{"formula": "surface dissociation step CH3CH(CH3)NCHCHNC(CH3)CH3* + * → CH3CH(CH3)NCHCHNC(CH2)CH3* + H* on Al/Co-terminated CoAl(110)", "xc": "r2SCAN+rVV10//rev-vdW-DF2", "remark": "the same calculation in rev-vdW-DF2 missed its lab check; the program warned about an electronic state; the slab's lower magnetic state isn't used", "barrier height from the adsorbed reactant to the transition state [eV]": 0.71}
{"formula": "HfO2 in the tetragonal P42/nmc phase with 12.5% titanium substitution on the cation sublattice", "case": "coherent with the (001) plane of the polar phase at +2% biaxial strain, in its own most stable orientation, one SQS supercell (Hf28Ti4O64)", "xc": "r2SCAN meta-GGA", "remark": "not checked against measurements; the tetragonal cell is distorted, and is tetragonal only on average", "mean optical dielectric constant": 4.78}
{"formula": "antipolar orthorhombic (Pbca) HfO2 with Ca on 6.25% of the cation sites and compensating vacancies on 3.12% of the O sites", "case": "stress-free, one quasi-random Hf30Ca2O62 cell", "xc": "DFT-LDA", "remark": "not checked against measurements", "calculated band gap (counting any defect levels) [eV]": 3.69}
{"formula": "free-standing (011) slab of antipolar orthorhombic (Pbca) ZrO2 with 8 cation layers", "case": "6 adsorbed H2O per face per 74 Å² surface unit cell, indices based on a 10.1 × 5.3 × 5.1 Å unit cell", "xc": "one-shot HSE06 on r2SCAN+rVV10 orbitals and geometries", "remark": "not checked against measurements; sensitive to the arrangement of H; the k-mesh can miss a band edge", "Eea relative to the bulk conduction-band edge (mean of both sides) [eV]": 1.25}
{"formula": "reactant complex for gas-phase abstraction from WO2Cl2 by atomic hydrogen to give WO2Cl and HCl", "case": "S = 1/2", "xc": "PBE0-D3(BJ)//ωB97X-D3(BJ)", "remark": "not checked against measurements; strong spin-orbit coupling is left out", "enthalpy change from the free reactants at 298 K [kJ mol⁻¹]": -1.7}
{"formula": "amorphous SiO2 surface with an OH density of 4.1 nm⁻²", "case": "etch step (*O)2SiF(OH) + HF(g) + HF(g) → (*O)SiF2(OH) + *OH + HF(g) (HF breaking the Si-O back bond, with a second HF as the proton's relay), Si site, starting bonds (Å): F 1.59, O 1.59, O 1.61, O 1.63, cell 1.45 nm²", "xc": "HSE06-D3(BJ)//r2SCAN+rVV10", "remark": "not checked against measurements; one patch of a glass that a learned potential made; one site of one small amorphous model; the reference surface relaxed to a lower form; the surface is metastable, as it has a lower form", "ΔEco-ads of the two molecules prior to reaction (negative means binding) [eV]": -1.06, "reaction energy at infinite separation of both reactants and products [eV]": -0.20, "energy of the separated products relative to the separated reactants, at the most favourable site found [eV]": -0.62, "ΔE_rxn (separated reactants → adsorbed products, before desorption) [eV]": -0.86}
{"formula": "bare MgO(100)", "case": "C atom (bonded to 3 H and N; one of 2 alike) of intact adsorbed HNMe2, coverage 0.71 per nm²", "xc": "HSE06 ΔSCF on r2SCAN+rVV10 geometries", "remark": "not checked against measurements", "core-level C 1s binding-energy shift (relative to C bonded to 3 H and N in gaseous HNMe2) [eV]": -0.49}
{"formula": "amorphous In-Ga-Zn-O (In:Ga:Zn = 1:2:1)", "case": "In atom (bonded to 5 O at 2.09 to 2.24 Å), pristine, quenched model 3", "xc": "LAK on r2SCAN geometries", "remark": "such values missed their lab check, which had only other elements; a learned potential made the glass", "C_Q(¹¹⁵In) [MHz]": 215}
{"formula": "Mo((CH3)3CNH2)(NH2) adsorbed on Mo/N-terminated β-Mo2N(001)", "xc": "r2SCAN+rVV10//rev-vdW-DF2", "remark": "the same calculation in rev-vdW-DF2 missed its lab check", "E_form using solid Mo and CH4, NH3 and H2 gases as references [eV]": 1.75}
{"formula": "BaPdSn3", "sg": "No. 107", "case": "geometry optimized at the r²SCAN level", "xc": "LAK", "Fermi velocity averaged over the Fermi surface [×10⁵ m/s]": 8.59}
{"formula": "Ru(CO) adsorbed on Ru(0001) precovered with 9.8 O per nm²", "case": "1.02 nm² cell", "xc": "r2SCAN+rVV10//rev-vdW-DF2", "remark": "the same calculation in rev-vdW-DF2 missed its lab check on clean surfaces", "E_form using solid Ru and CH4, H2O and H2 gases as references [eV]": 3.36, "change in adsorption energy relative to the clean surface (positive = weaker binding) [eV]": 0.92}
{"formula": "SiH3(NiPr2) adsorbed on β-Si3N4(0001) with 6.0 NH2 and 6.0 NH per nm²", "case": "coverage 0.67 per nm², intact", "xc": "RPBE-D3//r2SCAN+rVV10", "remark": "not checked against measurements", "adsorption energy, negative when adsorption is favourable [eV]": -0.55}
{"formula": "hydrogenated amorphous silicon-carbon alloy (a-SiC:H) with 42 at.% H (model composition Si40C44H60)", "case": "reaction Si-CH3 + HF → Si-F + CH4 of one molecule with one Si-CH3 bond, at one 1.89 Å bond picked for a low product, with the attacked Si bonded to 4 C, and the leaving C to 3 H and 1 Si at angles of 104°, 109° and 122° to the bond", "xc": "rev-vdW-DF2 on r2SCAN+rVV10 geometries", "remark": "not checked against measurements; the glass is a bond-switching model", "relative energy ΔE of the reactant complex (free gas + empty glass = 0) [eV]": -0.38}
{"formula": "silicon", "case": "v(Si)-mediated In(Si) diffusion, path: the lowest for long-range travel, charge 0", "xc": "DFT (PBEsol)", "remark": "the same calculation in r2SCAN missed its lab check", "lowest principal value of the migration dipole tensor, P_saddle − ⟨P_ground⟩ with the ground state averaged over its orientations (positive when it dilates the lattice) [eV]": -8.0, "middle eigenvalue of ΔP = P_saddle − ⟨P_ground state⟩, with ⟨ ⟩ the average over orientations (positive for lattice expansion) [eV]": -0.9, "ΔP_max, largest principal elastic dipole of the transition state after subtracting the orientation-averaged ground-state dipole (positive for dilatation of the crystal) [eV]": 7.1}
{"formula": "aluminum nitride", "case": "N-on-Al antisite (N(Al)), spin state with total moment 1 μB for defect charge -1 and 2 μB for defect charge -2", "xc": "DD-r2SCAN", "ΔQ (-1/-2) [amu^½ Å]": 5.02, "max. atomic displacement, -1/-2 [Å]": 0.97}
{"formula": "amorphous HfO2 surface with an OH density of 6.7 nm⁻²", "case": "etch step *Hf + *OH + HF(g) → *Hf-F + H2O(g) (HF turning OH into H2O), surface area of 1.19 nm² per cell", "xc": "HSE06-D3(BJ)//r2SCAN+rVV10", "remark": "not checked against measurements; one patch of a glass that a learned potential made", "ΔE_ads before reaction (negative if bound) [eV]": -0.95, "energy of the separated products relative to the separated reactants, at the most favourable site found [eV]": -0.72}
{"formula": "Ca5Pb3", "sg": "P63/mcm", "case": "r2SCAN structure", "xc": "r2SCAN + SOC + Boltzmann transport with a constant mean free path", "remark": "not checked against measurements", "[ρ(B) − ρ(0)]/ρ(0) (orbital, B ⊥ J, mean of three axes, Bλ = 100 T nm) [%]": 2.9, "[ρ(B) − ρ(0)]/ρ(0) (orbital, B ⊥ J, mean of three axes, Bλ = 1000 T nm) [%]": 64, "longitudinal orbital magnetoresistance Δρ/ρ at Bℓ = 100 T nm, averaged over three axes [%]": 0.69, "longitudinal orbital magnetoresistance Δρ/ρ at Bℓ = 1000 T nm, averaged over three axes [%]": 12}
{"formula": "the transition state of the gas-phase reaction Si(CH3)3(NHSi(CH3)3) + SiCl(OSiH3)3 → SiCl(CH3)3 + Si(CH3)3(NHSi(OSiH3)3)", "case": "singlet path; second reactant: a molecular model of a chloride; surface modeled: silica", "xc": "ωB97X-D3(BJ)", "Si-N distance (breaking bond) [Å]": 2.19, "bond order (Mayer) of the Si–N bond undergoing cleavage": 0.51, "Si-Cl distance (breaking bond) [Å]": 3.07, "bond order (Mayer) of the Si–Cl bond undergoing cleavage": 0.12, "Si-Cl distance (forming bond) [Å]": 2.28, "MBO(Si···Cl) for the bond being formed": 0.75}
{"formula": "OH-terminated amorphous InGaZnO4 (6.9 OH nm⁻²)", "case": "Zn atom (in HOZn; bonded to O, and to 3 O of the surface) of the adsorbed product of the step O-ZnEt* + H2O → O-Zn(OH)* + C2H6 (earlier: ZnEt2 binds at O-H and loses Et as C2H6), at a coverage of 0.86/nm²", "xc": "r2SCAN ΔSCF on r2SCAN+rVV10 geometries", "remark": "its lab check passed, but had no case like this; one small patch, and a learned potential made the glass; the surface is metastable, as it has a lower form; the product may have lower forms", "Zn 2p3/2 core-level shift with respect to the substrate line [eV]": 0.98, "Zn 2p3/2 CLS in the initial-state approximation, relative to the substrate peak [eV]": 0.63, "final-state (screening) contribution to the Zn 2p3/2 binding energy shift from the substrate line [eV]": 0.35}
{"formula": "Pt5SnP", "sg": "P4/mmm", "case": "r2SCAN structure", "xc": "r2SCAN + Boltzmann transport with a constant mean free path", "remark": "this method missed its lab check; the lattice has imaginary phonons at 295 K in one or more functionals; a component's sign depends on the scattering that is assumed", "ordinary Hall coefficient R0 at 295 K in a weak field parallel to a (negative for electron-like carriers) [×10⁻¹⁰ m³/C]": -2.24, "ordinary part of the weak-field Hall coefficient at 295 K for H//c (RH < 0 if electron-like) [×10⁻¹⁰ m³/C]": -3.90, "low-field ordinary Hall constant at 295 K, averaged over field directions (positive if hole-like) [×10⁻¹⁰ m³/C]": -2.79}
{"formula": "Li2AgIn", "sg": "F-43m", "xc": "r2SCAN meta-GGA", "remark": "not checked against measurements", "In p contribution to the projected density of states at the Fermi level [%]": 70}
{"formula": "rutile germanium dioxide", "case": "W at an interstitial site (W(i))", "xc": "HSE06 hybrid DFT", "remark": "a lower state may be missing; the guest may have taken a host atom's site; spin-orbit coupling matters here, and is left out; less sure for a partly filled d or f shell; an unsure finite-size correction; the host's gap may be too narrow; this method missed its lab check", "transition level ε(6+/5+) measured from the VBM [eV]": 1.26, "transition level ε(6+/5+) measured down from the CBM [eV]": 2.55}
{"formula": "hexagonal boron nitride", "case": "C on the B site (C(B)), at the measured lattice, charge +1, atom: C with 3 N at 1.37 Å, part of the defect", "xc": "HSE06 ΔSCF on r2SCAN geometries", "remark": "such values missed their lab check", "C 1s BE shift referenced to the carbon-on-nitrogen defect with charge -1 [eV]": 10.66}
{"formula": "solid Gd(C8H17N2)3 (C8H17N2 has SMILES CC[N-]C(C)=NC(C)(C)C)", "case": "P21/c phase, molecular solid, 4 formula units in each primitive cell", "xc": "r2SCAN-D4//rev-vdW-DF2", "remark": "the same calculation in rev-vdW-DF2 missed its lab check on differences between like compounds", "sublimation energy at 0 K without ZPE [kJ mol⁻¹]": 136.6, "estimated sublimation enthalpy ΔH_sub at 298 K (static ΔE_sub − 2RT) [kJ mol⁻¹]": 131.7, "D4 London dispersion contribution to the sublimation energy (no vibrations) [kJ mol⁻¹]": 98.5}
{"formula": "gas-phase dissociative electron attachment e⁻ + GaMe2(OSiH3) → GaMe2⁻ + SiH3O", "xc": "CCSD(T)//ωB97X-D3(BJ)", "remark": "not checked against measurements", "thermodynamic threshold (T = 0 K) [eV]": 4.03}
{"formula": "O2 interstitial in amorphous In-Ga oxide with a cation ratio of In:Ga = 2:1", "case": "charge -1, as a superoxide ion, with O bonded to Ga at 2.14 Å, In at 2.37 Å, and O bonded to In at 2.29 Å", "xc": "r2SCAN meta-GGA", "remark": "a learned potential made the glass", "internuclear separation of the bonded O–O pair [Å]": 1.322, "highest harmonic frequency from a partial Hessian of the defect atoms only [cm-1]": 1156, "mean QTAIM charge of those O atoms [e]": -0.39}
{"formula": "gaseous CO", "case": "10 Pa in 100 Pa of N2", "xc": "unimolecular rate theory on PBE0-D3(BJ)", "remark": "the same calculation in ωB97M-V missed its lab check on main-group rates", "log10 of an upper bound on the total one-step unimolecular decomposition rate in s⁻¹ at 100 °C": -140.5, "log10 of an upper bound on the total one-step unimolecular decomposition rate in s⁻¹ at 200 °C": -109.4, "log10 of an upper bound on the total one-step unimolecular decomposition rate in s⁻¹ at 300 °C": -89.1, "log10 of an upper bound on the total one-step unimolecular decomposition rate in s⁻¹ at 400 °C": -74.9}
{"formula": "corundum (alumina)", "case": "missing O atom (v(O)), charge +2, atom: O with 4 Al at 1.87 to 1.97 Å, 2.4 Å from the defect", "xc": "r2SCAN meta-GGA", "O Bader charge q (ground state) [e]": -1.68, "change in O Bader charge relative to the perfect crystal [e]": -0.01}
{"formula": "Rh", "sg": "Fm-3m", "case": "free-standing 1.76 nm thick (111) film, 8 atomic layers, with 8 N atoms/nm² adsorbed in an ordered layer on the top face, 300 K, current along [10-1], by projection on atomic spheres", "xc": "r2SCAN meta-GGA", "remark": "magnetic here, unlike the bulk, perhaps spuriously; functionals differ widely on its moments; the adsorbed layer is unstable against desorbing as molecules", "relative contribution of adsorbed nitrogen to the ballistic conductance [%]": 0.8, "fraction of the ballistic conductance carried by layer 1 from the top [%]": 9.4, "fraction of the ballistic conductance carried by layer 2 from the top [%]": 13.4, "fraction of the ballistic conductance carried by layer 3 from the top [%]": 12.7, "fraction of the ballistic conductance carried by layer 4 from the top [%]": 12.3, "fraction of the ballistic conductance carried by layer 5 from the top [%]": 12.3}
{"formula": "the reaction CH3CH(CH3)NC(CH3)O* + O* → CH3CH(CH2)NC(CH3)O* + OH* on Co(0001)", "xc": "RPBE//rev-vdW-DF2", "remark": "not checked against measurements", "ΔEr (each adsorbed species calculated separately) [eV]": 0.55}
{"formula": "amorphous InZnO_x (In/Zn = 1/3)", "case": "O atom (bonded to 1 In and 3 Zn; 2.65 Å from the defect) at an O vacancy holding two H (charge 0; as two H on metals; the missing O was bonded to 3 In and 1 Zn; nearest metals In at 2.1 Å, Zn at 2.1 Å, In at 2.2 Å, In at 2.6 Å and Zn at 2.9 Å)", "xc": "r2SCAN meta-GGA", "remark": "not checked against measurements; a learned potential made the glass; with the core hole its sign may differ", "initial-state O 1s core-level shift (CLS) from the mean O binding energy in the defect-free film [eV]": 0.12, "ΔEB(O 1s, initial state) with respect to the same site in the defect-free cell [eV]": 0.10}
{"formula": "LiIr", "sg": "P-6m2", "xc": "LAK", "remark": "not checked against measurements", "resistivity–mean free path product for transport along a, constant-λ approximation [×10⁻¹⁶ Ω m²]": 5.45, "ρλ along the c axis at constant λ [×10⁻¹⁶ Ω m²]": 935, "direction-averaged ρ₀λ product (constant mean free path approximation) [×10⁻¹⁶ Ω m²]": 8.15}